DFT results

With r2SCAN, we obtain for Nb2V3Fe (R-3m) (ε_biax = +1.5% in the (0001) plane) a lattice constant a of 5.097 angstrom, a c lattice constant of 11.73 angstrom, a density ρ of 7.448 g/cc, a nearest-neighbor distance averaged over all atoms of 2.579 angstrom, a shortest Fe–X distance (X in the first shell) of 2.446 angstrom and a distance from iron to the furthest atom in its first coordination sphere of 2.446 angstrom.
Calculations on ZrTiTe6 (Pm) with r²SCAN+D3(BJ) yield a volume per atom of 28 A^3/atom.
Calculations on GaAl3As3Sb (R3m) with HSE06 yield a density ρ of 4.222 g/cc, a nearest-neighbor distance averaged over all atoms of 2.497 angstrom, a lattice constant a of 8.211 angstrom, a c lattice constant of 10.05 angstrom and an average distance d_avg from As to the 4 nearest atoms of 2.485 angstrom.
With PBEsol, we obtain for PbGe4C (I-4m2) (P = 3 GPa) a DOS within ~0.2 eV of EF of 0.303 states/eV per atom.
With r2SCAN, we obtain for Tl2H2I3Br (Fmm2) (ε_biax = +0.5% in the (001) plane) (remark: without LO-TO splitting) an ω_max(Γ) of 1253 cm⁻¹.
With HSE06, we obtain for Ta7Mo (Cmmm) a bulk modulus B of 210 GPa.
With MS1, we obtain for SrTiSi2O7 (Cmcm) (+1.5% uniaxial strain along [001]) an energy relative to the unstrained structure of 2.137 meV/atom and a longitudinal stress in uniaxial tension (+) or compression (−) of 3.887 GPa.
Calculations on ZrTi2GeO8 (I-4) with MACE-MPA-0 (machine-learned potential) yield a formation energy of -2.8 eV per atom.
Calculations on CuAl7 (Fmmm) (cell parameters taken from AgAl7) with MS-PBEl yield a DOS within ~0.2 eV of EF of 0.352 states/eV per atom.
Calculations on Al3BP3N (Pmm2) with BEEF-vdW yield a harmonic mean of the directional hole effective masses of 0.568 m₀.
Calculations on MgZn3Se2Te2 (P3m1) with GW (G0W0@HSE06) yield a computed minimum direct band gap of 1.946 eV.
Calculations on MgIn2ZrN4 (I-42m) with PET-OMat-S (machine-learned potential) yield a softest optical mode frequency at q = 0 (negative if unstable) of 128.3 cm⁻¹.
With LAK, we obtain for Sr2CaInN (P4/mmm) a volume per atom of 29 A^3/atom.
Calculations on BiSbSeTe2 (C2/m) with PBEsol+D3(BJ) (remark: doubtful: it includes the strain energy of another functional's geometry) yield a formation energy of -0.2 eV per atom.
Calculations on YScPtPd (F-43m) with vdW-DF2 yield a bulk modulus B of 97 GPa.
Calculations on PdNiAuIn (Pmmm) (ε_biax = -2% in the (001) plane) with PBEsol (remark: without LO-TO splitting) yield an ω_max(Γ) of 217 cm⁻¹.